First-principles data

Al(CH3)F2* dissociation to Al(CH3)F* + F* at the (100) surface of rhodium; RPBE//rev-vdW-DF2 (remark: this method puts whole depositions too far uphill); reaction energy (each species adsorbed separately) 0.80 eV
surface reaction H2O* → OH* + H* on the (111) face of iridium at an initial methylcyclopentadienyl (MeCp) coverage of 1.9 nm⁻², 1.61 nm² of surface per periodic cell; RPBE//rev-vdW-DF2 (remark: not checked against measurements); reaction energy (each species adsorbed separately) 0.45 eV